HSE06 gives antisite nitrogen on the gallium sublattice in gallium nitride (GaN) (charge +3, spin 1/2, about Cs symmetry, nucleus: Ga with 4 N at 1.92 to 1.95 Å, 1.92 Å from the atom with the most spin, mean of 2 alike) a quadrupole coupling eQVzz/h of ⁶⁹Ga of -10.4 MHz, a field-gradient asymmetry η of 0.39, a net spin on the atom (in its Voronoi cell) of -0.004 electrons, a net s spin on the atom (in its PAW sphere) of -0.006 electrons, a net p spin on the atom (in its PAW sphere) of -0.011 electrons and a net d spin on the atom (in its PAW sphere) of 0.010 electrons.